DFT results

PET-OMAD-S (machine-learned potential) run on Ru1 Se1 Sn1(010) slab in P2₁/c, #14, 9.4 Å film finished: E_surf = 0.95 J/m^2
DFT-HSE06 run on Ta5Mo4 in I4/mmm, (110) surface, 6.8 Å film (remark: doubtful: it includes the strain energy of another functional's geometry) finished: E_surf = 2.97 J/m^2
r²SCAN+D4+SOC run on As2 Cs1 K1 Zn2(112̄0) slab in P3̄m1, #164, 8.4 Å film (remark: doubtful: it includes the strain energy of another functional's geometry) finished: E_surf = 0.46 J/m^2
DFT-HSE06 run on In1 Ni1 Y2(110) slab in P4/mmm, #123, 7.2 Å film (remark: doubtful: it includes the strain energy of another functional's geometry) finished: E_surf = 1.06 J/m^2
PET-OMat-S (machine-learned potential) run on Au1 Cu1 In1 Pt1(100) slab in I4̄m2, #119, 9.9 Å film finished: E_surf = 1.07 J/m^2
BEEF-vdW run on Zr3AlN in Cmcm, (110) surface, 12.8 Å film (remark: doubtful: it includes the strain energy of another functional's geometry) finished: E_surf = 2.11 J/m^2
r²SCAN+rVV10 run on Cr1 Cs1 Te2(112̄0) slab in R3̄m, #166, 6.2 Å film (remark: doubtful: it includes the strain energy of another functional's geometry) finished: E_surf = 0.45 J/m^2
MACE-MPA-0 (machine-learned potential) run on Cl6 Hg1 Mn1 Rb2(100) slab in Fm3̄m, #225, 10.8 Å film (remark: not the ground state) finished: E_surf = 0.14 J/m^2
MACE-MPA-0 (machine-learned potential) run on C3 Hf2 Zr2(001) slab in P1̄, #2, 5.6 Å film finished: E_surf = 1.82 J/m^2
DFT-PBEsol run on HfTi2C2N in P3m1, (11-20) surface, 7.8 Å film finished: E_surf = 3.57 J/m^2
DFT-PBEsol run on Ga2 S1 Te2(100) slab in Imm2, #44, 8.2 Å film finished: E_surf = 0.37 J/m^2
DFT-HSE06 run on PdNiSn2 in P-3m1, (10-10) surface, 10.4 Å film (remark: doubtful: it includes the strain energy of another functional's geometry) finished: E_surf = 1.07 J/m^2